Computed values

[LDA] HfSnGeSiO8 (C2) (remark: doubtful: it includes the strain energy of another functional's geometry): mixing enthalpy with respect to C2 Sn2GeSiO8 and C2 Hf2GeSiO8 = 19.75 meV atom⁻¹